When scandium adatom layer on the Al3Sc(111) surface exposing both aluminum and scandium (1.16 nm² cell) is calculated with RPBE//rev-vdW-DF2 (remark: not checked against measurements; at best metastable in rev-vdW-DF2; lies above a mixture of thinner and denser layers in rev-vdW-DF2; the program warned about an electronic state), the average formation energy per adsorbed species at 12.1 per square nanometre, referred to solid scandium is 0.23 eV.